Compound	Space group	Case	Method	Remark	Result	experiment
Ta6Ga2Ge9As	No. 5	-	DFT-LDA	-	formation energy -0.33 eV/atom	-
ScPtP	P-62m	(20-21) surface	r2SCAN meta-GGA	-	E_vac − E_F 3.82 eV	-
AgHF2	No. 187	(11-20) slab	r2SCAN meta-GGA	-	specific surface energy 0.27 J m⁻²	-
NiRe2O8	No. 164	-	r2SCAN+U	the magnetic order is undecided	net magnetization 0.18 Bohr magnetons per atom	-
NiAu2Ga4Ge2	No. 164	-	DFT (PBEsol)	-	formation energy -0.21 eV/atom	-
PbZrO4	No. 13	temperature: 1600	PET-MAD corrected by r2SCAN	-	thermal expansion anisotropy (α_max − α_min along the cell axes) from 300 K to 1600 K in MD with a DFT-corrected potential 23.6 10⁻⁶/K	-
Mn2Pd	No. 139	-	r2SCAN meta-GGA	-	D_calc 8.05 g cm⁻³; formation energy ΔE_cp relative to the most competing phases 21 meV/atom; cohesive energy E_c 3.86 eV/atom; DOS at the Fermi level 0.67 per eV per atom	-
SnO2	No. 61	-	HSE06 hybrid DFT	-	calculated E_g (direct) 3.16 eV; calculated band gap with SOC 3.16 eV; D_calc 6.64 g cm⁻³; formation energy ΔE_cp relative to the most competing phases 55 meV/atom	SnO2 (P42/mnm): band gap 3.5 eV (n-type electrode), band gap 3.6 eV (bulk); SnO2 (tetragonal, P42/mnm): density 7 g/cm³
CuScO3	No. 62	-	r2SCAN meta-GGA	-	calculated E_gap 1.01 eV	-
NaCa4Hg2TlC16	No. 164	-	r2SCAN+rVV10	-	B_0 90 GPa	-
NpNi4As2	No. 136	-	r2SCAN meta-GGA	-	volume 14.2 Å³ per atom	-
Th2Tc2CoNiSi4	Ibam	-	r2SCAN meta-GGA	-	formation energy -0.75 eV/atom	-
Nb2VS4	No. 11	-	r2SCAN meta-GGA	-	B_0 79 GPa	-
CsBa4Ag4	No. 59	-	r2SCAN+rVV10	-	area-averaged γ of the equilibrium crystal shape (ECS) 0.23 J m⁻²; Wulff area ratio A_{hkl}/A_total for the dominant form 63 %; flatness of the minimum-surface-energy crystal shape 3.46; crystal elongation from the Wulff construction 1.02; formation energy E_f of 5 nm NPs -0.085 eV/atom	-
tetragonal inverse spinel Mg2SnO4	-	(001) slab	r2SCAN+rVV10	may be polar	specific surface energy 2.20 J m⁻²	-
CsAlTe2	C2/m	-	HSE06 hybrid DFT	-	calculated E_g (direct) 2.89 eV; calculated band gap with SOC 2.57 eV	-